DFT results

compound  case  method  remark  Zr 3d5/2 core-level binding energy (CLBE, from the surface's pre-adsorption vacuum level, aligned to one measured peak) [eV]
ZrO2(-111) (monoclinic, clean surface)  surface Zr atom (bonded to 6 O, and to Cl of the adsorbate; 1.3 Å below the adsorbate-free surface's top heavy atom; one of 4 alike) beside reacted SiCl4 (split into Cl3Si (on O and Zr) and Cl (on Zr)), areal coverage of 0.75 per square nanometer  r2SCAN ΔSCF on r2SCAN+rVV10 geometries  its lab check passed, but had no case like this; its calibration, in a metal, may not carry over; other products may be lower; less sure for a transition metal in a compound  186.80